ωB97M-V//ωB97X-D3(BJ) predicts that the IrFCl⁻ + Cl dissociation channel of isolated IrFCl₂⁻ (remark: not checked against measurements) has a dissociation energy at 0 K of 3.05 eV.
r2SCAN-D4//ωB97X-D3(BJ) predicts that Cl⁻ formation via the gas-phase ion-pair process ScCl + e → Cl⁻ + Sc⁺ + e (remark: not checked against measurements; a ground state's spin is unsure; an electronic state is unsure) has a thermochemical threshold energy at 0 K of 7.51 eV.
scalar-relativistic r2SCAN predicts that an isolated neutral H–Sn atom pair (state: lowest found, energy reference: free atoms) (remark: not checked against measurements) has an interaction energy (0.05 Å apart) of 9349.9 eV, an interaction energy (0.07 Å apart) of 5837.4 eV, an interaction energy (0.1 Å apart) of 3391.3 eV, an interaction energy (0.125 Å apart) of 2343.4 eV, an interaction energy (0.15 Å apart) of 1706.6 eV and an interaction energy (0.2 Å apart) of 1014.8 eV.
r2SCAN-D4//ωB97X-D3(BJ) predicts that the gas-phase reaction Ru(chd)(CO)2 + SiH3NHSiH3 → RuH(N(SiH3)2)(chd)(CO)2 (second reactant: a molecular model of an imide bridge; surface modeled: silicon nitride; chd: 1,3-cyclohexadiene) (remark: not checked against measurements; the new group bends back onto the metal, which a surface may not allow; a species has a lower, rearranged form) has a reaction enthalpy at 298 K of -20.3 kJ/mol.